Calculated properties

the reaction Ti(CH3)2Cp2* → Ti(cyclo[CCHCHCHCH])(CH3)2(Cp)* + H* on Si-terminated C54-TiSi2(111) precovered with 8.8 Si per nm² (A = 1.82 nm²) was studied in r2SCAN+rVV10//rev-vdW-DF2 (remark: the same calculation in rev-vdW-DF2 missed its lab check on clean surfaces' barriers; a pose with a barely broken bond is lower; an adsorbed state may be short-lived; the search may have missed a lower arrangement of the layer), where its activation barrier from the adsorbed reactant equals 0.84 eV.

a single Ti adatom on 4H-SiC(0001), with one H on each top Si atom (allowing chemical reaction with the surface) was studied in DFT (PBEsol) (remark: the same calculation in r2SCAN+rVV10 missed its lab check; it reacts with the surface, and a lower structure may well be missing), where its binding energy against the free atom (positive if bound) equals 2.74 eV.